| formula | symmetry | method | remark | result |
|---|---|---|---|---|
| monoclinic Mg8RhGa2 | #12 | r²SCAN | - | elastic constant (C44) 42.9 GPa; elastic constant (C55) 21.5 GPa; elastic constant (C66) 26.4 GPa; elastic constant (C15) -8.2 GPa; elastic constant (C25) -1.4 GPa; elastic constant (C35) 11.0 GPa |
| triclinic Mn3Sn(PO4)6 | #1 | r²SCAN+U | - | elastic constant (C24) -9.3 GPa; elastic constant (C25) 3.1 GPa; elastic constant (C26) 0.5 GPa; elastic constant (C34) -2.5 GPa; elastic constant (C35) 2.7 GPa; elastic constant (C36) 0.0 GPa |
| triclinic CaCr2F12 | #2 | r²SCAN+U+rVV10 | - | elastic constant (C44) 14.7 GPa; elastic constant (C55) 17.3 GPa; elastic constant (C66) 7.5 GPa; elastic constant (C14) -2.7 GPa; elastic constant (C15) 0.7 GPa; elastic constant (C16) -2.3 GPa |
| Ni2Zn2Ge | P-3m1 | r²SCAN | - | elastic constant (C11) 231 GPa; elastic constant (C12) 117 GPa; elastic constant (C13) 79.4 GPa; elastic constant (C33) 237 GPa; elastic constant (C44) 58.7 GPa; elastic constant (C14) -10.3 GPa |
| monoclinic Sr3Au2As4 | #12 | r²SCAN+rVV10 | - | elastic constant (C11) 84.4 GPa; elastic constant (C12) 39.6 GPa; elastic constant (C13) 31.9 GPa; elastic constant (C22) 150 GPa; elastic constant (C23) 35.1 GPa; elastic constant (C33) 89.5 GPa |
| orthorhombic LaNiRhIn | #51 | r²SCAN | - | elastic constant (C11) 154 GPa; elastic constant (C12) 58.8 GPa; elastic constant (C13) 36.5 GPa; elastic constant (C22) 159 GPa; elastic constant (C23) 64.4 GPa; elastic constant (C33) 127 GPa |
| monoclinic Sr2Ca2Au | #12 | r²SCAN | elastically unstable | elastic constant (C11) 26.1 GPa; elastic constant (C12) 10.0 GPa; elastic constant (C13) 11.7 GPa; elastic constant (C22) 36.2 GPa; elastic constant (C23) 11.5 GPa; elastic constant (C33) 31.3 GPa |
| triclinic V4OF11 | #1 | r²SCAN+U | - | elastic constant (C44) 24.6 GPa; elastic constant (C55) 25.6 GPa; elastic constant (C66) 86.2 GPa; elastic constant (C14) -9.0 GPa; elastic constant (C15) -0.9 GPa; elastic constant (C16) -0.1 GPa |
| monoclinic La4PNSe2 | #10 | r²SCAN+rVV10 | - | elastic constant (C11) 142 GPa; elastic constant (C12) 49.3 GPa; elastic constant (C13) 62.9 GPa; elastic constant (C22) 139 GPa; elastic constant (C23) 63.5 GPa; elastic constant (C33) 133 GPa |
| monoclinic C2H6N4NaO4P | #15 | r²SCAN+rVV10 | - | elastic constant (C11) 49.7 GPa; elastic constant (C12) 40.4 GPa; elastic constant (C13) 23.6 GPa; elastic constant (C22) 58.7 GPa; elastic constant (C23) 6.6 GPa; elastic constant (C33) 36.4 GPa |
| triclinic MnSi4P4 | #1 | r²SCAN | - | elastic constant (C45) 11.7 GPa; elastic constant (C46) -15.2 GPa; elastic constant (C56) -4.2 GPa |
| AsTe2 | P-3m1 | r²SCAN+rVV10 | elastically unstable | elastic constant (C11) 75.0 GPa; elastic constant (C12) 49.1 GPa; elastic constant (C13) 58.3 GPa; elastic constant (C33) 77.3 GPa; elastic constant (C44) 4.1 GPa; elastic constant (C14) -9.7 GPa |